DFT results

At the r2SCAN with HSE06's shift level, amorphous Ga0.68In0.32Ox (remark: a learned potential made the glass) shows a refractive index at 633 nm of 1.977.

According to DFT (r2SCAN), amorphous SiYOxNy (Si:Y = 63:37, O:N = 55:45) (remark: a learned potential made the glass) has a static dielectric constant of 12.1.

According to DFT (r2SCAN), amorphous Ge0.4Se0.28S0.32 (remark: a learned potential made the glass) has a static dielectric constant of 12.6.

According to DFT (r2SCAN), amorphous Nb0.72Ba0.28O2.08 (remark: a learned potential made the glass) has a static dielectric constant of 18.1.

According to DFT (r2SCAN), amorphous Sn0.62In0.27Al0.11O1.81 (remark: a learned potential made the glass) has a static dielectric constant of 14.0.

According to r2SCAN with HSE06's shift, amorphous Si0.64C0.17N0.14O0.05 (mass density 2.610 g cm⁻³) (remark: a learned potential made the glass; this method failed a lab check: refractive index) has a refractive index at 633 nm of 3.415.

According to DFT (r2SCAN), amorphous Hf61Zr24Si15 oxide (remark: a learned potential made the glass) has a static dielectric constant of 17.9.

According to r2SCAN with HSE06's shift, amorphous In64Ge18Sn18 oxide (remark: a learned potential made the glass) has a refractive index at 633 nm of 2.052.

At the r2SCAN+D3 level, amorphous As0.13Sb0.18Te0.566Se0.124 (remark: a learned potential made the glass) shows a formation energy of 0.0307 eV/atom.

According to r2SCAN+rVV10, amorphous SiMgYAlOxNy (Si:Mg:Y:Al = 38:31:19:12, O:N = 82:18) (remark: a learned potential made the glass) has a density of 3.412 g/cm³, a Young's modulus of 116 GPa, a mean coordination of the cations of 4.76, a mean bond length of 1.976 Å and a formation energy of -2.82 eV/atom.

According to r2SCAN+rVV10, amorphous ZrBaAlOxNy (Zr:Ba:Al = 75:14:11, O:N = 58:42) (remark: a learned potential made the glass) has a density of 5.238 g/cm³, a Young's modulus of 115 GPa, a mean coordination of the cations of 5.82, a mean bond length of 2.246 Å and a formation energy of -2.68 eV/atom.

According to r2SCAN with HSE06's shift, amorphous Ge0.32Sb0.29Te0.29Se0.1 (remark: a learned potential made the glass; this method failed a lab check: Tauc gap, between like materials) has a calculated Tauc gap of 0.339 eV.

According to r2SCAN with HSE06's shift, amorphous Zr0.54Ta0.27Ti0.19O2.135 (remark: a learned potential made the glass) has a calculated Tauc gap of 4.53 eV and a refractive index at 633 nm of 2.186.

According to DFT (r2SCAN), Co0.58Fe0.2B0.22 glass (remark: a learned potential made the glass) has a density of 8.034 g/cm³, a mean coordination of 12.2, a mean bond length of 2.410 Å and a formation energy of 0.00373 eV/atom.

At the r2SCAN+rVV10 level, amorphous Ti0.56Nb0.44O2.22 (remark: a learned potential made the glass) shows a density of 4.153 g/cm³, a Young's modulus of 89.5 GPa, a mean coordination of the cations of 5.58, a mean bond length of 1.941 Å and a formation energy of -3.07 eV/atom.

At the r2SCAN with HSE06's shift level, amorphous Ge0.4Te0.43S0.17 (remark: a learned potential made the glass; this method failed a lab check: Tauc gap, between like materials) shows a calculated Tauc gap of 0.560 eV.

At the r2SCAN+rVV10 level, amorphous Hf0.6Y0.24Al0.09Ta0.07O1.87 (remark: a learned potential made the glass) shows a density of 8.043 g/cm³, a Young's modulus of 127 GPa, a mean coordination of the cations of 6.30, a mean bond length of 2.132 Å and a formation energy of -3.68 eV/atom.

According to r2SCAN with HSE06's shift, amorphous In0.82Si0.18O1.59 (remark: a learned potential made the glass) has a refractive index at 633 nm of 2.001.

At the DFT (r2SCAN) level, Co0.38Fe0.31Al0.14B0.17 glass (remark: a learned potential made the glass) shows a density of 7.038 g/cm³, a mean coordination of 12.3, a mean bond length of 2.481 Å and a formation energy of -0.0477 eV/atom.

At the r2SCAN+rVV10 level, amorphous Al53Mg47 oxynitride with 9% N (remark: a learned potential made the glass) shows a density of 2.962 g/cm³, a Young's modulus of 132 GPa, a mean coordination of the cations of 4.42, a mean bond length of 1.913 Å and a formation energy of -2.89 eV/atom.

At the a learned potential level, amorphous Si0.63Al0.3Y0.07O1.815 shows a density of 2.542 g/cm³, a number density of 70.57 atoms/nm³ and a mean coordination of the cations of 4.214.

At the r2SCAN with HSE06's shift level, amorphous Si0.71Al0.17Sr0.12O1.795 (remark: a learned potential made the glass) shows a calculated Tauc gap of 6.82 eV and a refractive index at 633 nm of 1.525.

At the a learned potential level, amorphous MgSiOxNy (Mg:Si = 63:37, O:N = 92:8) shows a density of 2.803 g/cm³, a number density of 83.99 atoms/nm³ and a mean coordination of the cations of 4.537.

According to r2SCAN with HSE06's shift, amorphous In0.4Mg0.3Sn0.3O1.5 (remark: a learned potential made the glass) has a refractive index at 633 nm of 2.000.

According to r2SCAN with HSE06's shift, amorphous Zr0.78Nb0.13Ta0.09O2.11 (remark: a learned potential made the glass) has a calculated Tauc gap of 4.46 eV and a refractive index at 633 nm of 2.215.

At the r2SCAN+rVV10 level, amorphous HfYZrOxNy (Hf:Y:Zr = 53:38:9, O:N = 77:23) (remark: a learned potential made the glass) shows a density of 7.616 g/cm³, a Young's modulus of 128 GPa, a mean coordination of the cations of 6.08, a mean bond length of 2.197 Å and a formation energy of -3.28 eV/atom.

At the r2SCAN+rVV10 level, amorphous Ta0.66Hf0.17Ti0.17O2.33 (remark: a learned potential made the glass) shows a density of 7.350 g/cm³, a Young's modulus of 103 GPa, a mean coordination of the cations of 5.81, a mean bond length of 1.986 Å and a formation energy of -3.16 eV/atom.

At the DFT (r2SCAN) level, amorphous Ta0.5Zr0.26La0.24O2.13 (remark: a learned potential made the glass) shows a static dielectric constant of 21.5.

According to r2SCAN with HSE06's shift, amorphous Si0.11Te0.57S0.32 (remark: a learned potential made the glass; this method failed a lab check: Tauc gap, between like materials) has a calculated Tauc gap of 0.698 eV.

At the DFT (r2SCAN) level, amorphous Zn54Al31Ga15 oxide (remark: a learned potential made the glass) shows a static dielectric constant of 10.3.

At the r2SCAN with HSE06's shift level, amorphous Hf0.59Y0.35Si0.06O1.825 (remark: a learned potential made the glass) shows a calculated Tauc gap of 5.54 eV and a refractive index at 633 nm of 2.023.

According to r2SCAN with HSE06's shift, amorphous As0.07Sb0.23Te0.41S0.29 (remark: a learned potential made the glass) has a refractive index at 1550 nm of 3.987.